When the surface reaction CH2C(C)CHC(ads) → CH2CCHC(ads) + C(ads) on oxygen-covered Ru(0001) (9.8 O atoms/nm²) (slab area 1.02 × 10⁻¹⁴ cm² per cell) is calculated with harmonic transition-state theory on RPBE//rev-vdW-DF2 (remark: the layer rearranges into a higher form than its reference, and a lower one may exist; the barrier may be too high, as the path starts above the reactants' lowest state), the log10(k_1/s⁻¹), forward step, T = 200 °C is -8.6, the log10(k_1/s⁻¹), forward step, T = 300 °C is -4.8, the log10(k_1/s⁻¹), forward step, T = 400 °C is -2.1 and the log10 of the reverse rate coefficient in s⁻¹ per surface site at 300 °C, for unit coverages of the reacting species is 4.7.

When CHCHCH(ads) → C2H2(ads) + CH(ads) on Mo(110) is calculated with harmonic transition-state theory on RPBE//rev-vdW-DF2, the log10(k_1/s⁻¹), forward step, T = 200 °C is 11.4, the log10(k_1/s⁻¹), forward step, T = 300 °C is 11.6, the log10(k_1/s⁻¹), forward step, T = 400 °C is 11.9 and the log10 of the reverse rate coefficient in s⁻¹ per surface site at 300 °C, for unit coverages of the reacting species is 0.6.